Relaxed structures from a DFT study of Mg substituting for Al at the (211) twin boundary in θ-CuAl2

They can include metastable forms and reference structures, such as a clean host or a free molecule. Learned potentials proposed many of the starting structures, and made any amorphous part.

A slab (Al95Cu48Mg), relaxed in r2SCAN with the first 24 atoms held:
144
Lattice="6.8402 -4.8015 0 1.689 9.603 0 0 0 39.64" pbc="T T F"
Cu 1.571 2.317 17.955
Cu 2.416 7.118 17.955
Al 5.417 0.649 18.338
Al 6.262 5.45 18.338
Al 0.703 0.057 18.611
Al 1.547 4.858 18.611
Al 2.96 -1.743 18.666
Al 3.805 3.059 18.666
Al 6.166 -2.003 18.966
Al 7.01 2.799 18.966
Cu 3.075 0.682 19.226
Cu 3.92 5.484 19.226
Cu 1.445 2.041 20.403
Cu 2.289 6.843 20.403
Al 4.431 -0.789 20.708
Al 5.276 4.013 20.708
Al 5.963 -3.666 20.989
Al 6.808 1.135 20.989
Al 1.511 -0.405 21.178
Al 2.356 4.396 21.178
Al 3.778 1.839 21.382
Al 4.623 6.64 21.382
Cu 6.763 -1.296 21.505
Cu 7.607 3.505 21.505
Cu 6.271 -1.971 6.477
Cu 7.116 2.83 6.477
Al 3.359 1.131 6.884
Al 4.204 5.933 6.885
Al 6.202 0.479 6.981
Al 7.047 5.28 6.981
Al 1.705 3.538 7.053
Al 2.551 8.339 7.052
Al 4.051 -1.52 7.244
Al 4.895 3.281 7.245
Cu 0.911 1.223 7.472
Cu 1.755 6.024 7.473
Cu 2.389 -0.255 8.72
Cu 3.233 4.547 8.72
Al 6.265 -2.079 8.968
Al 7.109 2.723 8.967
Al 4.765 0.571 9.3
Al 5.609 5.373 9.3
Al 2.395 2.205 9.425
Al 3.239 7.007 9.424
Al 0.068 0.078 9.654
Al 0.912 4.879 9.654
Cu 3.915 -1.744 9.847
Cu 4.76 3.058 9.847
Cu 5.395 -3.215 11.071
Cu 6.24 1.586 11.071
Al 2.408 -0.234 11.268
Al 3.253 4.567 11.269
Al 0.891 2.429 11.591
Al 1.735 7.231 11.591
Al 5.386 -0.743 11.685
Al 6.231 4.058 11.686
Al 3.902 1.907 11.992
Al 4.747 6.709 11.992
Cu 0.052 0.098 12.217
Cu 0.897 4.9 12.217
Cu 2.396 3.429 13.383
Cu 3.241 8.231 13.382
Al 5.397 -3.158 13.615
Al 6.242 1.643 13.615
Al 3.894 -0.512 13.931
Al 4.74 4.289 13.93
Al 1.565 1.106 13.999
Al 2.409 5.908 13.999
Al 6.888 -1.025 14.345
Al 7.732 3.777 14.344
Cu 3.903 1.958 14.551
Cu 4.747 6.76 14.551
Cu 5.386 0.512 15.748
Cu 6.231 5.313 15.749
Al 2.401 3.475 15.913
Al 3.245 8.277 15.913
Al 6.878 -3.411 16.192
Al 7.723 1.391 16.193
Al 4.512 -1.813 16.405
Al 5.357 2.989 16.406
Al 3.059 0.782 16.672
Al 3.903 5.584 16.672
Cu 6.893 -0.929 16.896
Cu 7.738 3.872 16.895
Cu 5.306 0.256 22.74
Cu 6.148 5.054 22.737
Al 1.439 2.01 22.944
Al 2.282 6.815 22.949
Al 5.286 -2.234 23.377
Al 2.978 -0.615 23.354
Al 6.133 2.571 23.383
Al 3.824 4.186 23.358
Al 7.619 -0.131 23.684
Al 8.46 4.67 23.692
Cu 3.784 1.71 23.928
Cu 4.63 6.513 23.926
Cu 2.276 3.173 25.089
Cu 3.123 7.977 25.089
Al 5.283 0.174 25.289
Al 6.126 4.967 25.291
Al 6.775 -2.494 25.58
Al 7.628 2.325 25.619
Al 2.28 0.714 25.745
Al 3.129 5.508 25.743
Al 3.784 -1.955 26.031
Al 4.63 2.846 26.038
Cu 7.625 -0.148 26.23
Cu 8.468 4.65 26.253
Cu 5.276 -3.505 27.421
Cu 6.136 1.319 27.419
Al 2.301 3.124 27.645
Al 3.128 7.927 27.652
Al 6.006 -1.143 27.88
Al 3.759 0.48 27.962
Al 4.632 5.264 27.97
Al 6.977 3.636 28.057
Al 0.797 0.974 28.383
Al 1.65 5.786 28.382
Cu 3.771 -2.012 28.572
Cu 4.642 2.792 28.587
Cu 2.313 -0.531 29.803
Cu 3.184 4.293 29.8
Al 5.312 -3.517 30.007
Al 6.146 1.289 30.006
Mg 0.741 3.416 30.169
Al 1.629 8.226 30.236
Al 3.192 1.766 30.367
Al 4.012 6.596 30.361
Al 4.642 -0.887 30.692
Al 5.514 3.937 30.688
Cu 1.637 5.799 30.941
Cu 0.785 0.913 30.969
Cu 6.14 -2.391 32.228
Cu 6.971 2.431 32.212
Al 2.455 -0.33 32.425
Al 3.268 4.489 32.38
Al 6.955 -0.048 32.642
Al 7.768 4.737 32.625
Al 4.577 1.691 32.721
Al 5.429 6.503 32.688
Al 1.759 2.319 32.771
Al 2.584 7.153 32.79
Cu 4.678 -0.759 33.195
Cu 5.48 4.05 33.181

A slab (Al95Cu48Mg), relaxed in r2SCAN with the first 24 atoms held:
144
Lattice="6.8402 -4.8015 0 1.689 9.603 0 0 0 39.64" pbc="T T F"
Cu 1.571 2.317 17.955
Cu 2.416 7.118 17.955
Al 5.417 0.649 18.338
Al 6.262 5.45 18.338
Al 0.703 0.057 18.611
Al 1.547 4.858 18.611
Al 2.96 -1.743 18.666
Al 3.805 3.059 18.666
Al 6.166 -2.003 18.966
Al 7.01 2.799 18.966
Cu 3.075 0.682 19.226
Cu 3.92 5.484 19.226
Cu 1.445 2.041 20.403
Cu 2.289 6.843 20.403
Al 4.431 -0.789 20.708
Al 5.276 4.013 20.708
Al 5.963 -3.666 20.989
Al 6.808 1.135 20.989
Al 1.511 -0.405 21.178
Al 2.356 4.396 21.178
Al 3.778 1.839 21.382
Al 4.623 6.64 21.382
Cu 6.763 -1.296 21.505
Cu 7.607 3.505 21.505
Cu 6.272 -1.974 6.476
Cu 7.116 2.828 6.477
Al 3.359 1.127 6.884
Al 4.204 5.929 6.884
Al 6.203 0.476 6.981
Al 7.048 5.278 6.98
Al 1.706 3.535 7.053
Al 2.551 8.336 7.052
Al 4.052 -1.525 7.245
Al 4.896 3.277 7.245
Cu 0.912 1.22 7.471
Cu 1.756 6.021 7.471
Cu 2.389 -0.258 8.719
Cu 3.234 4.543 8.72
Al 6.266 -2.082 8.967
Al 7.11 2.719 8.967
Al 4.765 0.568 9.3
Al 5.61 5.37 9.299
Al 2.396 2.202 9.424
Al 3.24 7.004 9.424
Al 0.069 0.075 9.653
Al 0.913 4.876 9.654
Cu 3.916 -1.747 9.847
Cu 4.76 3.055 9.847
Cu 5.396 -3.218 11.07
Cu 6.24 1.583 11.071
Al 2.408 -0.237 11.268
Al 3.253 4.564 11.269
Al 0.891 2.426 11.59
Al 1.736 7.227 11.59
Al 5.386 -0.747 11.685
Al 6.231 4.055 11.685
Al 3.903 1.905 11.992
Al 4.747 6.706 11.991
Cu 0.053 0.095 12.216
Cu 0.897 4.897 12.217
Cu 2.396 3.427 13.382
Cu 3.241 8.228 13.382
Al 5.398 -3.162 13.615
Al 6.243 1.641 13.615
Al 3.895 -0.515 13.93
Al 4.74 4.287 13.93
Al 1.565 1.103 13.999
Al 2.409 5.905 13.999
Al 6.888 -1.027 14.344
Al 7.733 3.775 14.344
Cu 3.903 1.956 14.552
Cu 4.747 6.758 14.551
Cu 5.387 0.509 15.748
Cu 6.231 5.311 15.748
Al 2.401 3.474 15.912
Al 3.246 8.276 15.912
Al 6.879 -3.412 16.192
Al 7.723 1.39 16.192
Al 4.513 -1.815 16.404
Al 5.357 2.987 16.405
Al 3.059 0.781 16.673
Al 3.903 5.582 16.672
Cu 6.893 -0.93 16.895
Cu 7.738 3.871 16.895
Cu 5.308 0.254 22.738
Cu 6.151 5.058 22.738
Al 1.438 2.011 22.948
Al 2.279 6.812 22.947
Al 5.29 -2.233 23.388
Al 2.981 -0.615 23.354
Al 6.13 2.571 23.383
Al 3.825 4.186 23.356
Al 7.617 -0.135 23.692
Al 8.457 4.673 23.691
Cu 3.782 1.71 23.919
Cu 4.626 6.515 23.921
Cu 2.277 3.169 25.091
Cu 3.113 7.976 25.077
Al 5.28 0.171 25.289
Al 6.127 4.981 25.29
Al 6.778 -2.48 25.626
Al 7.621 2.321 25.612
Al 2.276 0.705 25.732
Al 3.122 5.511 25.735
Al 3.777 -1.947 26.03
Al 4.633 2.853 26.018
Cu 7.621 -0.157 26.244
Cu 8.463 4.649 26.248
Cu 5.275 -3.485 27.417
Cu 6.117 1.314 27.404
Al 3.112 7.927 27.644
Al 2.28 3.116 27.665
Al 6.101 -1.159 28.03
Al 3.765 0.468 27.956
Al 6.957 3.647 28.039
Al 4.618 5.279 27.956
Al 0.778 0.978 28.393
Al 1.611 5.79 28.369
Cu 4.635 2.821 28.546
Cu 3.759 -1.996 28.561
Cu 2.252 -0.555 29.806
Cu 3.12 4.309 29.772
Al 5.256 -3.521 29.976
Al 6.13 1.287 29.977
Al 0.735 3.426 30.233
Al 1.581 8.221 30.232
Al 3.953 6.587 30.326
Mg 3.213 1.797 30.458
Al 4.62 -0.879 30.663
Al 5.456 3.935 30.683
Cu 0.725 0.949 30.945
Cu 1.574 5.758 30.934
Cu 6.058 -2.365 32.157
Cu 6.939 2.433 32.21
Al 2.393 -0.288 32.425
Al 3.215 4.434 32.389
Al 6.916 -0.064 32.631
Al 7.717 4.759 32.607
Al 5.37 6.492 32.641
Al 2.566 7.142 32.745
Al 1.611 2.338 32.839
Al 4.606 1.714 33.011
Cu 4.615 -0.74 33.17
Cu 5.448 4.058 33.198
